First-principles data

[r²SCAN+rVV10] a 2-atom Sn cluster on bare TiN(100), lowest flat-lying form: shortest Sn-Sn distance in the cluster = 2.98 Å, shortest distance to a surface N atom = 2.21 Å, overall charge state of the cluster from Bader charge analysis = -0.05 e, m_s of the cluster (Hirshfeld, net) = 0.0 μB, E_adh (vs. isolated cluster at its as-adsorbed geometry, positive if bound) = 4.01 eV
[r²SCAN+rVV10] Sn_6 cluster on Si(111):H with each top-layer Si atom bonded to one H, energetically preferred 3D or upright adsorption geometry: shortest Sn-Sn distance in the cluster = 2.86 Å, shortest distance to a surface H atom = 2.97 Å, overall charge state of the cluster from Bader charge analysis = 0.08 e, m_s of the cluster (Hirshfeld, net) = 0.0 μB, E_adh (vs. isolated cluster at its as-adsorbed geometry, positive if bound) = 0.44 eV